{"compound": "Si₂₁.₂Na₁₁.₈Zr₆.₃O₆₀.₈ glass", "method": "r²SCAN+rVV10", "remark": "a learned potential made the glass", "mass density ρm [g/cm³]": 2.850, "elastic modulus (E) [GPa]": 59.1, "average number of nearest neighbors per cation": 4.62, "bond length (mean) [Å]": 1.980, "energy of formation [eV per atom]": -2.95}
{"compound": "Sn₂₀.₁Si₇.₂Mg₆.₈Ga₁.₈O₆₄.₁ glass", "method": "r²SCAN+rVV10", "remark": "a learned potential made the glass", "mass density ρm [g/cm³]": 5.207, "elastic modulus (E) [GPa]": 107, "average number of nearest neighbors per cation": 5.25, "bond length (mean) [Å]": 1.989, "energy of formation [eV per atom]": -2.17}